H-capped Si(111) with H bonded 1:1 to the top-layer Si atoms, Cl atom (in Cl3Hf; bonded to Hf; one of 3 alike) of the adsorbed product of the step Si-H* + HfCl4 → Si-HfCl3* + HCl, θ = 0.87 nm⁻²
functional: r2SCAN ΔSCF on r2SCAN+rVV10 geometries
remark: its lab check passed, but had no case like this; the product may have lower forms
Cl 2p3/2 BE (vs. E_vac of the adsorbate-free surface, one-point calibration to experiment): 204.53 eV

amorphous SiO₂ surface with OH at an areal density of 4.1 nm⁻², Cl atom (in Cl2Si; bonded to Si; one of 2 alike) of the adsorbed product of the step O-H* + O-SiCl3* → (O)2SiCl2* + HCl (earlier: SiCl4 binds at O-H and loses Cl as HCl), θ = 0.69 nm⁻²
functional: PBEsol ΔSCF on r2SCAN+rVV10 geometries
remark: its lab check passed, but had no case like this; one small patch, and a learned potential made the glass; the surface is metastable, as it has a lower form; the product may have lower forms
Cl 2p3/2 BE (vs. E_vac of the adsorbate-free surface, one-point calibration to experiment): 206.10 eV

Al₂O₃ (amorphous, bare surface), Cl atom (in Cl3Ti; bonded to Ti; Cl-Ti 2.22 Å) of reacted TiCl4 (split into Cl3Ti (on Al and O) and Cl (on Al)), θ = 0.90 nm⁻²
functional: HSE06 ΔSCF on r2SCAN+rVV10 geometries
remark: its lab check passed, but had no case like this; one small patch, and a learned potential made the glass; other products may be lower
Cl 2p3/2 BE (vs. E_vac of the adsorbate-free surface, one-point calibration to experiment): 204.90 eV